{"formula": "Y5Bi4Se", "sg": "I4/m, no. 87", "case": "neutral Y vacancy (next to 5 Bi and 1 Se), 30-site supercell, all Δμ = 0 relative to the elemental phases", "xc": "r2SCAN", "ΔEf [eV]": 2.7}
{"formula": "Zr3TiAs4", "sg": "P3m1, no. 156", "case": "neutral As vacancy (site 2 of 4), 32-site supercell, all Δμ = 0 relative to the elemental phases", "xc": "PBEsol", "ΔEf [eV]": 3.9}